With HISS, we obtain for H-decorated C_Si near the interface of SiO2 on 4H-SiC(11-20) (d = 0.9 Å into 4H-SiC from interface 1) (remark: one site in one model; a metastable level in HSE06; its depth differs with its charge; the same calculation in HSE06 missed its lab check) a thermodynamic transition level ε(+1/0) relative to the 4H-SiC valence band maximum of 2.44 eV and a thermodynamic transition level ε(0/-1) relative to the 4H-SiC valence band maximum of 1.79 eV.